Simulation summary

The reaction O-H* + SiMe2(NMe2)2 → O-SiMe2(NMe2)* + HNMe2 (first ligand exchange) on OH-terminated amorphous SiO2 (4.1 OH/nm²) (1.45 nm² cell) was studied in RPBE//r2SCAN+rVV10 (remark: r2SCAN+rVV10 missed its lab check on barriers; a higher saddle may lie on the way; one patch of a glass that a learned potential made; other bonds change too; the saddle covers only a later part of the step; the saddle covers only part of the step), where its reverse activation energy from the adsorbed products equals 1.04 eV. Within HSE06 hybrid DFT, C_Si + F near the 4H-SiC/SiO2 interface (polar faces) (0.8 Å into the 4H-SiC from interface 1, the Si face, (0001), of 4H-SiC against SiO2) (remark: one site in one model; not checked against measurements) is found to have an E_b (positive = bound) vs. F_i at 7.3 Å depth in 4H-SiC, E_F = (E_V + E_C)/2 of 4H-SiC of 5.36 eV and an energy to release F into an interstitial site 7.3 Å into 4H-SiC, Fermi level at the 4H-SiC conduction-band minimum of 3.49 eV. Within r2SCAN+rVV10, the band of the antisymmetric deformation of CH3 bonded to C (mixed with the scissor of CH2 bonded to two C; 3 modes per cell) at the reacting site after the step N-H* + Si(nPr)(OMe)3 → N-Si(nPr)(OMe)2* + MeOH on β-Si3N4(0001) with surface densities of 6.0 nm⁻² for NH2 and 6.0 nm⁻² for NH (1.5 nm² cell) (remark: such values missed their lab check in r2SCAN+rVV10; the product may have lower forms) is found to have an intensity-weighted centroid of the harmonic frequencies of 1484 cm-1 and a vibrational wavenumber in the harmonic approximation with hydrogen exchanged for deuterium of 1074 cm-1. gaseous Sn(NHMe)(NEtMe) (name: (ethylmethylamido)(methylamido)tin) was studied in binary-encounter-Bethe (BEB) theory on G0W0 levels//ωB97X-D3(BJ) (remark: this method missed its lab check), where its peak total electron-impact ionisation cross-section equals 22.1 Å².